According to PBEsol, a C-on-N substitution (site 2 of 6) in InAl5N6 [P3m1] (5.56% C substitution) (remark: doubtful: the moment doesn't fit the electron count, so bands are partly filled on this k-mesh) has a total spin moment ms of the cell of 0.576 μ_B and a largest local magnetic moment (spin contribution) of 0.168 μ_B.

According to r²SCAN+D3(BJ), an In-on-Zn substitution in ordered Mg0.5Zn0.5S [P-4m2] (substitution level 1/8) has a total spin moment ms of the cell of 0.943 μ_B and a largest local magnetic moment (spin contribution) of 0.243 μ_B.

According to r²SCAN+rVV10, a Ge-on-Bi substitution in YBiO3 [C2/c] (substitution level 1/8) has a total spin moment ms of the cell of 1 μ_B and a largest local magnetic moment (spin contribution) of 0.143 μ_B.

According to PBEsol+U, a neutral W vacancy (site 2 of 2) in Mn3WO6 [R-3] (40-atom cell) (remark: not the ground state) has a total spin moment ms of the cell of 54 μ_B and a largest local magnetic moment (spin contribution) of 4.531 μ_B.

According to optPBE-vdW, a Sb-on-Se substitution (site 7 of 7) in Cd4Zn4Se7Te [P3m1] (14.3% Sb substitution) (remark: doubtful) has a total spin moment ms of the cell of 0.102 μ_B and a largest local magnetic moment (spin contribution) of 0.037 μ_B.

At the r²SCAN level, a neutral Al vacancy (site 2 of 2) in CaMg2Al2N4 [Cm] (periodic cell with 27 atoms) shows a total spin moment ms of the cell of 3 μ_B and a largest local magnetic moment (spin contribution) of 0.590 μ_B.

According to TM, a Ga-on-Si substitution in BaUSi2O8 [Cmcm] (substitution level 1/4) has a total spin moment ms of the cell of 1.001 μ_B and a largest local magnetic moment (spin contribution) of 0.269 μ_B.

According to PBEsol, a Zn-on-Pd substitution (site 3 of 4) in Cr2MnPd9 [P4/mmm] (substitution level 1/36) (remark: doubtful) has a total spin moment ms of the cell of 37.83 μ_B.

According to PBEsol, a neutral Si vacancy in willemite-II Si3N4 (periodic cell with 28 atoms) has a total spin moment ms of the cell of 4 μ_B and a largest local magnetic moment (spin contribution) of 0.232 μ_B.

According to LDA, a neutral In vacancy (site 1 of 2) in ordered In0.6Al0.4N [R-3m] (periodic cell with 40 atoms) (remark: doubtful) has a total spin moment ms of the cell of 0.399 μ_B and a largest local magnetic moment (spin contribution) of 0.038 μ_B.

At the r²SCAN level, Si substituting for Bi in BiRhF6 [R-3] (1 in 4) shows a total spin moment ms of the cell of 1 μ_B and a largest local magnetic moment (spin contribution) of 0.266 μ_B.

At the PBEsol+SOC level, a Se-on-Li substitution in ilmenite LiNbO3 (substitution level 1/8) shows a total spin moment ms of the cell of 0.987 μ_B, a largest local magnetic moment (spin contribution) of 0.353 μ_B and a highest atom-resolved orbital moment mL in absolute value of 0.274 μ_B.

According to PBEsol, Sb substituting for Al in Mn2CoAl [F-43m] (6.25% Sb) (remark: doubtful) has a total spin moment ms of the cell of 34 μ_B and a largest local magnetic moment (spin contribution) of 2.480 μ_B.

According to r²SCAN, an Ag-on-Cu substitution in Fr2CuF6 [Fm-3m] (substitution level 1/4) (remark: doubtful) has a total spin moment ms of the cell of 4 μ_B.

According to GAM, a Mg-on-Li substitution (site 2 of 2) in hexagonal LiO [P63/mmc] (substitution level 1/16) has a total spin moment ms of the cell of 1 μ_B and a largest local magnetic moment (spin contribution) of 0.149 μ_B.

At the r²SCAN level, a Co-on-Hf substitution in tetragonal HfO2 (12.5% Co substitution) shows a total spin moment ms of the cell of 5 μ_B and a largest local magnetic moment (spin contribution) of 3.185 μ_B.

At the SOGGA11 level, a Ni-on-Mg substitution in Mg2C3 [Pnnm] (12.5% Ni substitution) (remark: doubtful: the moment doesn't fit the electron count, so bands are partly filled on this k-mesh) shows a total spin moment ms of the cell of 1.661 μ_B and a largest local magnetic moment (spin contribution) of 0.973 μ_B.

At the LDA level, Mo substituting for Pd in L12 Pd3Sn [Pm-3m] (1 in 24) (remark: doubtful) shows a total spin moment ms of the cell of 2.09 μ_B and a largest local magnetic moment (spin contribution) of 1.103 μ_B.

According to r²SCAN, a neutral P vacancy (next to 2 B and 2 Ga) in GaB4P5 [Imm2] (periodic cell with 30 atoms) has a total spin moment ms of the cell of 1 μ_B and a largest local magnetic moment (spin contribution) of 0.199 μ_B.

According to PBEsol, a Sb-on-Sn substitution (6-fold site) in a sheet of Sn2O3 (substitution level 1/12) has a total spin moment ms of the cell of 1 μ_B and a largest local magnetic moment (spin contribution) of 0.155 μ_B.

According to PBEsol, a P-on-O substitution (next to 1 Ag and 3 Ga) in Ag2InGaO4 [P-3m1] (substitution level 1/16) (remark: doubtful) has a total spin moment ms of the cell of 0.377 μ_B and a largest local magnetic moment (spin contribution) of 0.091 μ_B.

At the HLE16 level, a vanadium-on-Zr substitution in monoclinic ZrO2 (substitution level 1/8) shows a total spin moment ms of the cell of 1.003 μ_B.

According to PBEsol+SOC, an O-on-Cl substitution (3-fold site) in Y2NCl3 [Pbcn] (substitution level 1/12) has a total spin moment ms of the cell of 0.999 μ_B, a largest local magnetic moment (spin contribution) of 0.493 μ_B and a highest atom-resolved orbital moment mL in absolute value of 0.001 μ_B.

At the r²SCAN level, a neutral P vacancy (site 2 of 4) in GaAl5P6 [R3] (periodic cell with 48 atoms) shows a total spin moment ms of the cell of 1 μ_B and a largest local magnetic moment (spin contribution) of 0.193 μ_B.